DD-RSH-CAM gives a Mn_Zr center in tetragonal ZrO2 a distance between Mn and its nearest neighbor O in the +2 charge state of 1.70 angstrom, an off-center distance of the Mn dopant, charge state +2 of 0.53 angstrom, a distance between Mn and its nearest neighbor O in the 0 charge state of 1.86 angstrom, an off-center distance of the Mn dopant, charge state 0 of 0.40 angstrom, a distance between Mn and its nearest neighbor O in the -1 charge state of 1.90 angstrom and an off-center distance of the Mn dopant, charge state -1 of 0.31 angstrom. ωB97M-V/SMD//B3LYP-D4 gives the second intermediate in the aqueous cleavage of the Si-H bond of SiH2(SiH3)-H (a cluster model of silicon) by OH⁻ (3 further explicit waters, etchant at 1 mol/L, associative path; at this point: with the bond broken and a new group on the center) an intrinsic atomic orbital (IAO) charge on the Si center of 0.85 e, a leaving H atom charge (IAO) of -0.51 e and a Si–O Wiberg index for the newly created bond of 0.78. PBEsol predicts that h-BN-like bulk AlN (layers kept flat) with 41.7 cat.% Sc overall and alternating Sc-containing and Sc-free basal planes (stress-free, Al28Sc20N48 cell) has a unit-cell dimension a of 3.480 angstrom and a c of 4.298 angstrom. transition-state theory on optB88-vdW//r2SCAN+rVV10 gives the reaction O-H* + HfCl4 → O-HfCl3* + HCl on Cu2O(100) slab with 5.6 bridge-bonded OH per nm² (native Cu oxide model) (1.43 nm² cell, gas at 10 Pa) (remark: r2SCAN+rVV10 missed its lab check on sticking probabilities; with estimated vibrations) a log10 of the net turnover frequency in s⁻¹ at 150 °C, neglecting competing reactions of 3.6, a log10 of the net turnover frequency in s⁻¹ at 250 °C, neglecting competing reactions of 4.1, a log10 of the net turnover frequency in s⁻¹ at 350 °C, neglecting competing reactions of 4.0 and a log10 of the net turnover frequency in s⁻¹ at 450 °C, neglecting competing reactions of 3.9. r2SCAN predicts that a single Cl atom inserted into amorphous Ta2N (in one cell, at the highest saddle of the easiest endless path, with nearby atoms Ta 2.33, Ta 2.45, Ta 2.54, N 2.55, N 2.59, Ta 2.77, Ta 2.79 Å away) (remark: a learned potential made the glass) has an imaginary vibrational frequency of Cl in the fixed host (lowest of three modes) of 82 cm⁻¹, a middle of the three Cl normal-mode frequencies in a rigid host of 312 cm-1 and a Cl vibrational frequency (frozen host, highest of three modes) of 390 cm-1. RPBE//rev-vdW-DF2 predicts that the reaction H2O* + Cl* → HCl* + OH* on Si-terminated MnP-type RhSi(011) (axes b < a < c) (remark: not checked against measurements) has an energy of reaction with all species adsorbed separately of 0.42 eV. ωB97X-D3(BJ) predicts that the saddle point of the gas-phase CH3C(O)OH + c-(OSiH2OSiH2) → CH3C(O)OSiH2OSiH2OH reaction (singlet path; second reactant: a molecular model of a siloxane ring of two Si; surface modeled: silica) has a forming Si–O bond length of 1.82 angstrom and a Mayer bond order between the bond-forming Si and O atoms of 0.72. ωB97M-V//ωB97X-D3(BJ) gives the gas-phase abstraction Co(tmeda)Cl2 + SiH3 → Co(tmeda)Cl + SiH3Cl (tmeda: tetramethylethylenediamine) (remark: this method missed its lab check on transition metals' reaction enthalpies) a reaction enthalpy ΔH_r (298 K) of -51.9 kJ mol⁻¹, a reaction free energy ΔG at 100 °C and 1 bar of -56.5 kJ mol⁻¹, a reaction free energy ΔG at 200 °C and 1 bar of -57.4 kJ mol⁻¹, a reaction free energy ΔG at 300 °C and 1 bar of -58.2 kJ mol⁻¹ and a reaction free energy ΔG at 400 °C and 1 bar of -58.8 kJ mol⁻¹. HSE06 on r2SCAN geometries predicts that an In atom (neighbours O at 2.07, 2.12, 2.20, 2.25, 2.39 and 2.57 Å; nearest metal Zn at 3.11 Å; 3.91 Å from the defect) at an O vacancy holding two H (charge +1; as two H on metals; the missing O was bonded to 2 In and 2 Zn; nearest metals Zn at 2.0 Å, In at 2.0 Å, Zn at 2.2 Å, In at 2.9 Å and Ga at 3.0 Å) in amorphous oxide with a metal composition of In:Ga:Zn = 1:1:4 (remark: a learned potential made the glass; the structure isn't a minimum in HSE06; this form is never the stable one in HSE06) has a local s spin magnetization inside the PAW sphere of -0.002 electrons, a p-projected spin density integrated over the atomic PAW sphere of -0.001 electrons and a d-orbital spin population in the atom's PAW sphere of 0.001 electrons. B3LYP-D4/C-PCM with 12 explicit outer waters gives aqueous [Ru(HO2)(OH)4(H2O)]⁻ (octahedral, triplet, ligand bound by 1 O, protonated at O; ligand, in any protonation state: peroxide) an average Ru–O(ligand) bond length of 1.951 angstrom, a ⟨r(Ru–O_OH)⟩ of 1.985 angstrom, a Ru–water bond distance (avg.) of 2.158 angstrom, a H-bond count with outer waters (solute as donor) of 5 and a number of H-bonds accepted by the solute from the outer waters of 10. transition-state theory on r2SCAN+rVV10 predicts that MoCl5 adsorbed on a full inhibitor layer of trimethoxy(propyl)silane (bound by Si(nPr)(OMe)3 → SiC5H13O2* + CH2O* + ½ H2; 2.0 per nm²) on bare Mo(110) (1.54 nm² cell, gas at 10 Pa) (remark: not checked against measurements; the adsorbed precursor is ionized, so this holds only at about one per cell; with estimated vibrations) has a log10 of the equilibrium fractional coverage by the intact molecule at 400 °C, ignoring reactions of 0.0. HSE06 ΔSCF gives a Si atom (bonded to 3 N at 1.81 to 1.82 Å and 1 C at 1.88 Å; 1.4 Å into the 4H-SiC from the interface at the C face (000-1) of 4H-SiC) in a stack of N-incorporated SiO2 on the polar surfaces of 4H-SiC (remark: atoms' shifts narrowly missed their lab check; one small model of the interface; the frozen core made Si's shifts 12% too large in test molecules) a Si 2p core-level shift with respect to the mean binding energy in the 4H-SiC interior of 1.65 eV. a mean-field microkinetic model on r2SCAN+rVV10//rev-vdW-DF2 (worse than guessing on published processes) predicts that thermal ALD of Ir on Ir(111) from Ir(C2H4)2Cp, then H2 (doses: 10 Pa for 2 s then 100 Pa for 10 s, with 5 s purges) (remark: this model missed its lab check; the model has no sink for the precursor's carbon, so any that stays limits growth) has an ALD window start temperature (temperature scan 50 to 400 °C) of 225 °C. LAK + Landauer transport predicts that the asymmetric 48.9° grain boundary (1 -4 0)/(-10 -2 7) (Σ51) in bcc Ta (remark: the same calculation in r2SCAN missed its lab check; a lower structure may exist; may depend on the cell's size; a form of nearly equal energy has another resistance) has an area-normalized resistance of 1.26 fΩ m², a mean electron reflectivity seen from the (1 -4 0) grain of 68.2 %, a mean electron reflectivity seen from the (-10 -2 7) grain of 67.0 % and a Landauer conductance per unit area of 0.5384 ×10¹⁵ S/m². dielectric-dependent range-separated hybrid r2SCAN gives substitutional Zr on the Se site in freestanding 1T-ZrSe2 monolayer (remark: the same atoms are lower as another defect; such values missed their lab check) a trap level E_t − E_v (+2/+1) of 1.02 eV, a trap depth E_c − E_t (+2/+1) of 0.81 eV and a (+2/+1) charge transition level relative to the vacuum level of -5.48 eV. r2SCAN with semicore states predicts that a Zn atom (bonded to 4 O at 1.90 to 2.18 Å) in amorphous In-Ga-Zn oxide (In:Ga:Zn = 1:2:1) (defect-free, quenched sample 1) (remark: such values missed their lab check; a learned potential made the glass; the sign means little, as η is near 1) has a ⁶⁷Zn quadrupole coupling C_Q (eQV_zz/h) of 30.0 MHz. PBEsol ΔSCF on r2SCAN+rVV10 geometries predicts that a surface Ru atom (bonded to 6 Al and 4 Ru, and to O of the adsorbate; 0.1 Å above the adsorbate-free surface's top heavy atom) beside intact adsorbed MeOH on bare RuAl(110) surface (coverage 1.00 per nm²) (remark: its lab check passed, but had no case like this) has a Ru 3d5/2 BE shift from the substrate signal of 0.15 eV. r2SCAN gives a Si dangling bond (backed by three Si, a centre of the Pb family) with added H near the interface of Si(001)/Si2N2O system (0.9 Å into the Si from interface 1) (remark: one site in one model; shallow levels aren't counted; a lower structure may be missing) an equilibrium charge state for any Fermi level position in the Si gap of 0.00 e. LAK ΔSCF on r2SCAN geometries gives an O atom (of a hydroxyl; neighbours Zn at 1.95 Å (which has 4 O), Zn at 2.04 Å (2 O), Zn at 2.08 Å (5 O); H at 0.995 Å; 0.99 Å from the defect) at interstitial H (charge -1; as a hydroxyl; nearest metals Zn at 2.4 Å, Zn at 2.5 Å, Zn at 2.6 Å, Zn at 2.8 Å and Ga at 2.8 Å) in amorphous gallium zinc oxide with an atomic Ga:Zn ratio of 2:1 (remark: a learned potential made the glass; metals trap two of the electrons, and in HSE06 such forms are almost never as stable as charge +1; includes a lasting rearrangement of the glass; without the cell's charged background, about 0.2 eV higher per unit of positive charge) a ΔBE(O 1s) relative to the O mean in the defect-free film of 0.76 eV. r2SCAN+rVV10 gives AlN(10-10), with one NH2 on each top Al and one H on each top N, after adsorbing 8.6 HF per nm² (0.93 nm² cell) (remark: a rebuilt layer, which a real surface needn't reach) a mean atoms-in-molecules (AIM) charge by Bader partitioning for added H with N coordination number 1 of 0.38 e and a ⟨d(H–N)⟩ for added H bonded to 1 N of 1.020 angstrom. ωB97X-D3(BJ) gives gaseous TaCl2(OMe)⁺ (doublet, cation of: dichloro(methoxo)tantalum) a Hirshfeld atomic charge of Ta of 0.89 e, a per-atom Cl Hirshfeld charge of 0.01 e, a Hirshfeld charge on the methoxy ligand of 0.10 e, an integrated spin density on the Ta atom (Hirshfeld partitioning) of 0.99, a Hirshfeld spin density on each chlorine atom of 0.01 and a Hirshfeld spin density on the methoxy group of 0.00. RPBE//r2SCAN+rVV10 predicts that the reaction N(surface) + O2(g) → 2 O(surface) + 1/2 N2(g) on TiN(100) from a bare start, with 11.2 N per nm² substituted, each by 2 O (0.71 nm² cell) (remark: not checked against measurements; a rebuilt layer, which a real surface needn't reach) has a mean energy change of the reaction on going from zero to this coverage of -5.79 eV. r2SCAN+rVV10 gives isolated Ni atom on substrate-free 1T-TiS2 single layer with a cross-layer S vacancy pair on nearest-neighbour top and bottom sites (remark: this method missed its lab check; includes a lasting relaxation of the sheet; the empty opening is metastable) an E_sheet + E_free atom − E_sheet+atom at the most stable site of 4.86 eV, a saddle-point energy for permeation relative to the free atom of -3.11 eV, an E_f at the lowest-energy site (μ_Ni = bulk Ni) of -0.01 eV, a relative energy of the pass-through transition state (zero: Ni atom in its bulk) of 1.74 eV, an energy at the most stable site relative to an adatom on the pristine sheet of -0.24 eV and an energy at the through-sheet saddle point with respect to an adatom on the defect-free sheet of 1.52 eV. RPBE-D3//r2SCAN+rVV10 predicts that AlMe2Cl adsorbed on GaN(0001), with three F for every four top Ga atoms (coverage 0.95 per nm², intact) (remark: not checked against measurements; the slab has an unscreened polarization field; at best metastable, as a reacted form is lower in r2SCAN+rVV10; a bond of the surface opens) has an E_ads (vs. ½ [AlMe2Cl]2) of -2.17 eV.